RPBE run on Hf at the Σ19 (116)[1-10] STGB in bcc Mo, one solute per 0.61 nm² of boundary area (remark: the same calculation in r2SCAN missed its lab check) finished: E_seg,min (from a bulk Mo substitutional site, negative if bound) = -1.14 eV